* NaMgAs (P4/nmm, No. 129), +1% biaxial strain in the (001) plane: HSE06@PBE theoretical minimum direct energy gap 1.709 eV
* zinc-blende BP (F-43m), +2.4% biaxial strain in the (001) plane: DFT-r2SCAN directional harmonic mean hole mass ⟨1/mh*⟩⁻¹ 0.243 m_e
* hexagonal close-packed Zr: DFT-PBEsol basal-plane resistivity scaling figure of merit (ρ0λ) 14.79 10⁻¹⁶ Ω m², ρ0λ along c 9.371 10⁻¹⁶ Ω m²
* InAlN2 (P3m1): DFT-PBEsol Debye temperature from elastic constants 528.6 K